{"compound": "AlF(ads) on Rh(111)", "method": "detailed balance with unit sticking on r2SCAN+rVV10//rev-vdW-DF2", "remark": "the same calculation in rev-vdW-DF2 missed its lab check on binding energies; the slab's lower magnetic state isn't used", "lg(k_des/s⁻¹) at T = 200 °C": -22.9, "lg(k_des/s⁻¹) at T = 300 °C": -16.2, "lg(k_des/s⁻¹) at T = 400 °C": -11.5}
{"compound": "Si(100)-(2×1) with two H per dimer, one on each dimer atom", "system": "reaction Si-H* + EtOH → Si-OEt* + H2 (EtOH = ethanol), 1.18 nm² cell", "method": "r2SCAN+rVV10", "length of the new O-Si bond in the product [Å]": 1.65}